Simulation summary

We ran OFR2 on Al3CuAg2Mo2 (P4mm) (remark: doubtful: the average over energy may be far from the value at the Fermi level itself, and can even change the other way) and found that its density of states within about 0.4 eV of the Fermi level is 0.607 states/eV per atom. We ran MACE-MPA-0 (machine-learned potential) on NiAuAg2 (R3m) and found that its volume is 16.3 Å³ per atom.